formula, case, functional, remark, length of the breaking Ni-O bond in the transition state [Å], "ν‡ (magnitude of the imaginary frequency, fixed slab) [1/cm]", transition-state net Bader charge of the adsorbate [e], ZPE correction to the forward barrier [eV]
reaction Ni(acac)2* → Ni(acac)* + acac* on Ni/Si-terminated NiSi(111) precovered with 5.2 Cl per nm², "1.54 nm² cell, acac: acetylacetonate", rev-vdW-DF2, "the layer rearranges into a higher form than its reference, and a lower one may exist; the search may have missed a lower arrangement of the layer; a lower path may have been missed; the saddle is mainly another motion than the bond's breaking; DFT didn't follow the whole path", 2.03, 69, -1.48, -0.07